RPBE on r2SCAN geometries gives vacancy-assisted Hf migration in hexagonal Ru (#194) (on the Ru sublattice, in a pair with one Ru vacancy) (remark: the same calculation in r2SCAN missed its lab check on differences between solutes) an activation energy of diffusion with equilibrium vacancies of 4.39 eV and an activation energy of diffusion at a fixed vacancy concentration of 1.74 eV.